Calculations on Zn(0001) on MgO(001) (rock salt structure) with r2SCAN+rVV10 (remark: this method failed a lab check: a work of adhesion's change between two substrates) yield a separation work of 0.58 J/m^2, a work of adhesion (capped at twice the metal surface energy) of 0.58 J/m^2 and a Young–Dupré contact angle of 89 degrees.